Simulation summary

Task: estimate the HSE06 result for P on C's site next to interstitial H in 4H-SiC (P63mc) (on the quasi-cubic site of C, net spin 0 μB at charge +2 and 1 μB at charge +1, in a metastable form at charge +1) (remark: one charge is never the lowest (negative U); it has rearranged away from the named sites; the pair isn't bound at some charges).
Answer: (+2/+1) CTL above the VBM 2.69 eV and (+2/+1) CTL below the CBM 0.45 eV

Task: estimate the r2SCAN with HSE06 band edges result for Sr(Zr) in HZO (P2₁, monoclinic) (an ordered alloy) (remark: the carriers may be the host's own; a charge may not be stable; the host's gap may be too narrow; the carriers probably lie mostly on the host's atoms).
Answer: (+2/0) CTL above the VBM 0.61 eV and (+2/0) CTL below the CBM 5.09 eV